Computed values

Crystal & Space group & System & Method & Remark & Result \\
\hline
ordered Ta0.5Nb0.5C & P-6m2 & - & WC & - & electronic density of states near the Fermi level (within about 0.2 eV) 0.828 states/eV per atom \\
ordered AlAs0.5Sb0.5 & R3m & - & DFT (PBE) & without LO-TO splitting & ω_max(Γ) 346 1/cm \\
hexagonal diamond Si & P6_3/mmc & +2.4% axial strain along [1-100] at fixed cross-section & SCC-DFTB (tight binding) & - & lowest Γ-point phonon frequency excluding acoustic modes (imaginary reported as negative) 126.0 1/cm \\
Hf1 S1 Se1 & - & 2D sheet & HSE06@PBE & - & valence band maximum below the vacuum level 6.16 eV \\
Mo1 O9 Te2 & Cmmm & - & DFT (LDA) & doubtful: the gap is so narrow that the bands may be inverted & orientationally averaged effective hole mass (harmonic average) 1.586 m_e \\
Pt-Ni-Cu compound Pt2NiCu3 & Cm & -2% isotropic strain within the (001) plane & DFT (PBEsol) & - & volume 12.2 Å3/atom \\
Ag-In compound AgIn & Fd-3m & - & DFT (PBEsol) & - & electronic density of states near the Fermi level (within about 0.2 eV) 0.386 states/eV per atom; mean Fermi velocity ⟨v_F⟩ 11.05 10⁵ m/s \\
beta-Ge3N4 & - & -1% isotropic strain within the (0001) plane & DFT (PBE) & - & energy relative to the unstrained structure 3.562 meV atom⁻¹; mean biaxial stress (tension positive) -3.994 GPa \\